{"formula": "3C-SiC(001) with a Ho overlayer", "xc": "r²SCAN with HSE06 band edges", "remark": "this method failed its lab check; 4f levels left out", "ΦBn [eV]": 0.35, "ΦBp [eV]": 1.87}
{"formula": "single-layer PdSe₂/TiS₂", "xc": "r²SCAN+rVV10 with HSE06 band edges", "remark": "this method failed a lab check: a barrier's change between two contacts, against spectra", "ΦBn [eV]": 1.761, "ΦBp [eV]": 0.484}
{"formula": "hexagonal Mg(101̄0)/hexagonal GaN(101̄0) contact", "xc": "r²SCAN+rVV10 with HSE06 band edges", "remark": "this method failed a lab check: a barrier's change between two metals on one substrate", "ΦBn [eV]": 1.47, "ΦBp [eV]": 1.73, "experiment": "Mg on GaN: Schottky barrier for electrons 0.77 eV (ion sputtered and annealed surface, XPS), Schottky barrier for holes 1.92 eV (p-type, ion sputtered and annealed, XPS)"}
{"formula": "LaCu2 on AlGaN2(10-10)", "xc": "r²SCAN with HSE06 band edges", "remark": "this method failed its lab check", "ΦBn [eV]": 2.02, "ΦBp [eV]": 2.16}
{"formula": "TiIr3 on InP(110)", "xc": "r²SCAN with HSE06 band edges", "remark": "this method failed its lab check", "ΦBn [eV]": 0.49, "ΦBp [eV]": 0.85}
{"formula": "amorphous Ge₀.₈Mg₀.₂O₁.₈/GaN", "xc": "r²SCAN with hybrid band edges", "remark": "a learned potential made the glass; this method failed a lab check: barrier for electrons", "ΔEc (Ge₀.₈Mg₀.₂O₁.₈ minus GaN) [eV]": 1.147}
{"formula": "β-Ga₂O₃(001) with a HfSi overlayer", "xc": "r²SCAN with HSE06 band edges", "remark": "this method failed its lab check", "ΦBn [eV]": 0.00, "ΦBp [eV]": 4.19}
{"formula": "MgB2 on diamond(110)", "xc": "r²SCAN with HSE06 band edges", "remark": "this method failed its lab check", "ΦBn [eV]": 4.37, "ΦBp [eV]": 0.93}
{"formula": "Zr(0001)/Sr-ended SrHfO₃(101) interface", "xc": "r²SCAN+rVV10 with HSE06 band edges", "ΦBn [eV]": 1.32}
{"formula": "hexagonal AlB₂(101̄1)/orthorhombic BaTiO₃(100) contact", "xc": "r²SCAN+rVV10 with HSE06 band edges", "remark": "this method failed a lab check: a barrier's change between two metals on one substrate", "ΦBn [eV]": 0.19, "ΦBp [eV]": 3.32}
{"formula": "hexagonal AlTi₄N₃(0001)/orthorhombic BaZnOS(010) contact", "xc": "r²SCAN+rVV10 with HSE06 band edges", "remark": "this method failed a lab check: a barrier's change between two metals on one substrate", "ΦBn [eV]": 0.62, "ΦBp [eV]": 2.76}
{"formula": "AlP(110) with a Ba overlayer", "xc": "r²SCAN with HSE06 band edges", "remark": "this method failed a lab check: a barrier's change between two contacts on one III–V crystal; this method failed a lab check: a barrier's change between two nitrides or other such compounds on Si or Ge", "ΦBn [eV]": 0.43, "ΦBp [eV]": 1.83}
{"formula": "diamond(110) with a Pt overlayer", "xc": "r²SCAN with HSE06 band edges", "remark": "this method failed its lab check", "ΦBn [eV]": 4.07, "ΦBp [eV]": 1.22, "experiment": "Pt on C (diamond): Schottky barrier for holes 2 eV (film, boron-doped, oxidised surface)"}
{"formula": "orthorhombic W₂C(010)/rhombohedral KLuS₂(101̄4) contact", "xc": "r²SCAN+rVV10 with HSE06 band edges", "remark": "this method failed a lab check: a barrier's change between two metals on one substrate", "ΦBn [eV]": 0.97, "ΦBp [eV]": 2.31}
{"formula": "Y3Si5 on Si(111), with segregated Hf", "xc": "r²SCAN with HSE06 band edges", "remark": "this method failed its lab check", "ΦBn [eV]": 0.11, "ΦBp [eV]": 1.01}
{"formula": "Pm-3m RuAl(110) on Fd-3m MgAl2O4(110)", "xc": "r²SCAN+rVV10 with HSE06 band edges", "remark": "this method failed a lab check: a barrier's change between two metals on one substrate", "ΦBn [eV]": 3.33, "ΦBp [eV]": 3.94}
{"formula": "tetragonal MnAl(101)/trigonal SrMg₂N₂(101̄1) contact", "xc": "r²SCAN+rVV10 with HSE06 band edges", "remark": "this method failed a lab check: a barrier's change between two metals on one substrate", "ΦBn [eV]": 2.14, "ΦBp [eV]": 0.80}
{"formula": "P6/mmm AlB2(10-11) on P213 ZrOS(110)", "xc": "r²SCAN+rVV10 with HSE06 band edges", "remark": "this method failed a lab check: a barrier's change between two metals on one substrate", "ΦBn [eV]": 0.77, "ΦBp [eV]": 2.71}
{"formula": "Cr(110) on Nb2O5(110) (B-type pentoxide structure)", "xc": "r²SCAN+rVV10 with HSE06 band edges", "ΦBn [eV]": 0.32}
{"formula": "InP(110) with a NiGe overlayer", "xc": "r²SCAN with HSE06 band edges", "remark": "this method failed a lab check: a barrier's change between two contacts on one III–V crystal; this method failed a lab check: a barrier's change between two nitrides or other such compounds on Si or Ge", "ΦBn [eV]": 0.25, "ΦBp [eV]": 1.08}
{"formula": "Ir2Si on Si(110), with segregated In", "xc": "r²SCAN with HSE06 band edges", "remark": "this method failed its lab check", "ΦBn [eV]": 0.70, "ΦBp [eV]": 0.42}
{"formula": "Pt(111)/baddeleyite-type HfO₂(1̄11) interface", "xc": "r²SCAN+rVV10 with HSE06 band edges", "ΦBn [eV]": 2.75, "experiment": "Pt on HfO2: Schottky barrier for electrons 3.3 eV (film, from band gap minus valence band offset, XPS)"}
{"formula": "P6/mmm TiB2(10-11) on R-3 CaMgC2O6(21-34)", "xc": "r²SCAN+rVV10 with HSE06 band edges", "remark": "this method failed a lab check: a barrier's change between two metals on one substrate", "ΦBn [eV]": 2.48, "ΦBp [eV]": 4.72}
{"formula": "AlN(101̄0) with a ScRh overlayer", "xc": "r²SCAN with HSE06 band edges", "remark": "this method failed its lab check", "ΦBn [eV]": 2.00, "ΦBp [eV]": 3.61}